Computed values

Within DFT-r2SCAN, Ta2Rh9Cu (P4/mmm) is found to have a DOS at E$_F$ of 0.86 per eV per atom.

Within DFT-r2SCAN, SrNi2Ga2 (I4/mmm) is found to have a DOS at E$_F$ of 0.68 per eV per atom.

Within DFT-r2SCAN, HfMoGa6 (P4/mmm) is found to have a DOS at E$_F$ of 0.35 per eV per atom.

Within DFT-r2SCAN, Fe31Si12 (P321) is found to have a DOS at E$_F$ of 0.65 per eV per atom.

Within DFT-r2SCAN, Ni$_{12}$IrCu$_3$ (P4/mmm, No. 123) is found to have a DOS at E$_F$ of 0.79 per eV per atom.

AgZn$_{11}$Ga$_{17}$ (Cm, No. 8) was studied in DFT-r2SCAN, where its DOS at E$_F$ equals 0.30 per eV per atom.

Within DFT-r2SCAN, Sc5Ir2Au2 (Cmce) is found to have a DOS at E$_F$ of 0.67 per eV per atom.

La2Pt4AuAl3 (P-4m2) was studied in DFT-r2SCAN, where its DOS at E$_F$ equals 0.41 per eV per atom.